Formula; Case; Theory; Remark; Initial-state ΔBE(In 1s) vs. the In mean in the defect-free film [eV]; Defect-induced initial-state shift in the In 1s binding energy of the same atom [eV]
amorphous InGaZnO4; "In atom (bonded to 6 O; 3.77 Å from the defect) at an O vacancy (charge +2; the missing O was bonded to 2 In and 1 Ga; nearest metals Ga at 2.4 Å, In at 2.5 Å, In at 2.5 Å, Ga at 3.0 Å and Zn at 3.1 Å)"; DFT-r2SCAN; "not checked against measurements; a learned potential made the glass; without the cell's charged background, about 0.2 eV higher per unit of positive charge; with the core hole its sign may differ"; -0.03; 0.27